Simulation summary

transition-state theory on r2SCAN+rVV10 gives WCl5 adsorbed on a full inhibitor layer of bis(dimethylamino)dimethylsilane (bound by SiMe2(NMe2)2 + H* → SiC4H12N* + C2H7N; 2.1 per nm²), less one molecule per cell, on amorphous SiO2 surface with an OH density of 4.1 nm⁻² (slab cell with a surface area of 1.45 nm²) (remark: not checked against measurements; a better pose may have been missed; one patch of a glass that a learned potential made; the reference layer relaxed to a lower form; the slab has a lower form; with estimated vibrations) an activation energy for molecular desorption from the Arrhenius equation at 400 °C of 0.91 eV, a base-10 logarithm of the Arrhenius A factor for non-dissociative desorption in s⁻¹ at 400 °C of 17.6, a log10 of the first-order rate constant for molecular desorption in s⁻¹ at 250 °C of 8.8, a log10 of the first-order rate constant for molecular desorption in s⁻¹ at 400 °C of 10.8 and a log10 of the first-order rate constant for molecular desorption in s⁻¹ at 550 °C of 12.0.